## Th3N4 [R-3m]
r²SCAN, quasi-harmonic to first order results
r²SCAN orientation-averaged coefficient of linear thermal expansion at 300 K: 8.1 ppm/°C
mean αL (r²SCAN, 300–1000 K): 8.8 ppm/°C
r2SCAN Grüneisen parameter γ at 300 K: 1.71
constant-volume thermal pressure coefficient at 300 K from the r2SCAN functional: 3.50 MPa/K

## Pd5Al6 [Immm]
r²SCAN, quasi-harmonic to first order results
r²SCAN orientation-averaged coefficient of linear thermal expansion at 300 K: 12.3 ppm/°C
mean αL (r²SCAN, 300–1000 K): 13.1 ppm/°C
r2SCAN Grüneisen parameter γ at 300 K: 2.13
constant-volume thermal pressure coefficient at 300 K from the r2SCAN functional: 5.46 MPa/K

## Sn3GeO8 [Immm]
r²SCAN, quasi-harmonic to first order results
r²SCAN orientation-averaged coefficient of linear thermal expansion at 300 K: 4.4 ppm/°C
mean αL (r²SCAN, 300–1000 K): 5.8 ppm/°C
r2SCAN Grüneisen parameter γ at 300 K: 1.01
constant-volume thermal pressure coefficient at 300 K from the r2SCAN functional: 2.67 MPa/K
r2SCAN a-axis CTE at 300 K: 3.5 ppm/°C
coefficient of thermal expansion αb in the b direction at 300 K calculated with r2SCAN: 4.5 ppm/°C

## Al2Si2O7 [C2/c]
r²SCAN, quasi-harmonic to first order results
r²SCAN orientation-averaged coefficient of linear thermal expansion at 300 K: 2.1 ppm/°C
mean αL (r²SCAN, 300–1000 K): 3.7 ppm/°C
r2SCAN Grüneisen parameter γ at 300 K: 0.37
constant-volume thermal pressure coefficient at 300 K from the r2SCAN functional: 0.87 MPa/K

## Nb3Pd [Pm-3n]
r²SCAN, quasi-harmonic to first order results
r²SCAN orientation-averaged coefficient of linear thermal expansion at 300 K: 6.5 ppm/°C
mean αL (r²SCAN, 300–1000 K): 6.8 ppm/°C
r2SCAN Grüneisen parameter γ at 300 K: 1.59
constant-volume thermal pressure coefficient at 300 K from the r2SCAN functional: 3.75 MPa/K

## MgAl2Si2 [P-3m1]
r²SCAN, quasi-harmonic to first order results
r²SCAN orientation-averaged coefficient of linear thermal expansion at 300 K: 13.7 ppm/°C
mean αL (r²SCAN, 300–1000 K): 14.7 ppm/°C
r2SCAN Grüneisen parameter γ at 300 K: 1.42
constant-volume thermal pressure coefficient at 300 K from the r2SCAN functional: 2.71 MPa/K

## Ca3Rh7B2 [R-3m]
r²SCAN, quasi-harmonic to first order results
r²SCAN orientation-averaged coefficient of linear thermal expansion at 300 K: 10.0 ppm/°C
mean αL (r²SCAN, 300–1000 K): 10.8 ppm/°C
r2SCAN Grüneisen parameter γ at 300 K: 1.72
constant-volume thermal pressure coefficient at 300 K from the r2SCAN functional: 4.24 MPa/K

## L12 TaRh3 [Pm-3m]
r²SCAN, quasi-harmonic to first order results
r²SCAN orientation-averaged coefficient of linear thermal expansion at 300 K: 7.48 ppm/°C
mean αL (r²SCAN, 300–1000 K): 7.9 ppm/°C
r2SCAN Grüneisen parameter γ at 300 K: 2.30
constant-volume thermal pressure coefficient at 300 K from the r2SCAN functional: 6.33 MPa/K

## Hf2Ni21B6 [Fm-3m]
r²SCAN, quasi-harmonic to first order results
r²SCAN orientation-averaged coefficient of linear thermal expansion at 300 K: 9.32 ppm/°C
mean αL (r²SCAN, 300–1000 K): 10.5 ppm/°C
r2SCAN Grüneisen parameter γ at 300 K: 1.84
constant-volume thermal pressure coefficient at 300 K from the r2SCAN functional: 6.68 MPa/K

## SrYScTe4 [P2/m]
r²SCAN, quasi-harmonic to first order results
r²SCAN orientation-averaged coefficient of linear thermal expansion at 300 K: 13.4 ppm/°C
mean αL (r²SCAN, 300–1000 K): 13.7 ppm/°C
r2SCAN Grüneisen parameter γ at 300 K: 1.161
constant-volume thermal pressure coefficient at 300 K from the r2SCAN functional: 1.33 MPa/K

## CaBe2N2 [I4/mcm]
r²SCAN, quasi-harmonic to first order results
r²SCAN orientation-averaged coefficient of linear thermal expansion at 300 K: 10.7 ppm/°C
mean αL (r²SCAN, 300–1000 K): 12.7 ppm/°C
r2SCAN Grüneisen parameter γ at 300 K: 1.28
constant-volume thermal pressure coefficient at 300 K from the r2SCAN functional: 3.08 MPa/K

## Bi3Al5O12 [Ia-3d]
r²SCAN, quasi-harmonic to first order results
r²SCAN orientation-averaged coefficient of linear thermal expansion at 300 K: 10.7 ppm/°C
mean αL (r²SCAN, 300–1000 K): 12.1 ppm/°C
r2SCAN Grüneisen parameter γ at 300 K: 2.08
constant-volume thermal pressure coefficient at 300 K from the r2SCAN functional: 5.45 MPa/K

## ZnSb4O9 [P2/c]
r²SCAN, quasi-harmonic to first order results
r²SCAN orientation-averaged coefficient of linear thermal expansion at 300 K: 5.4 ppm/°C
mean αL (r²SCAN, 300–1000 K): 6.6 ppm/°C
r2SCAN Grüneisen parameter γ at 300 K: 0.59
constant-volume thermal pressure coefficient at 300 K from the r2SCAN functional: 1.42 MPa/K
r2SCAN a-axis CTE at 300 K: -13.0 ppm/°C
coefficient of thermal expansion αb in the b direction at 300 K calculated with r2SCAN: 16.5 ppm/°C

## G-phase Ti6Ni7Al16
r²SCAN, quasi-harmonic to first order results
r²SCAN orientation-averaged coefficient of linear thermal expansion at 300 K: 9.9 ppm/°C
mean αL (r²SCAN, 300–1000 K): 10.9 ppm/°C
r2SCAN Grüneisen parameter γ at 300 K: 1.60
constant-volume thermal pressure coefficient at 300 K from the r2SCAN functional: 4.17 MPa/K